A Cl atom (in Cl2HSi; bonded to Si) of reacted SiHCl3 (split into Cl2HSi (on Cu and O) and Cl (on Cu)) on clean Cu2O(111) slab (areal coverage of 0.81 per square nanometer) was studied in r2SCAN ΔSCF on r2SCAN+rVV10 geometries (remark: not checked against measurements; another termination may be more stable; the surface is metastable, as it has a lower form; includes a rearrangement of the slab; other products may be lower), where its initial-state term of ΔE_B(Cl 2p3/2) relative to Cl attached to Si in SiHCl3 gas equals 0.48 eV.
cubic Ag (Fm-3m) ([100] tensile deformation with full transverse and shear relaxation) was studied in r²SCAN, where its volume strain ε_V in tension at ε = 1% equals 0.1 %, its volume strain ε_V in tension at ε = 2.5% equals 0.4 %, its volume strain ε_V in tension at ε = 5% equals 1.0 %, its volume strain ε_V in tension at ε = 7.5% equals 1.9 % and its volume strain ε_V in tension at ε = 10% equals 2.8 %.